Simulation summary

## crystalline HfZrC2 on amorphous Al2O3 with 2 O/nm² between them
r2SCAN results
remark: a learned potential made the glass; this method failed its lab check
effective work function: 3.807 eV

## Al3Ta on amorphous ZrO2
r2SCAN results
remark: a learned potential made the glass; this method failed a lab check: effective work function on HfO₂
effective work function: 3.647 eV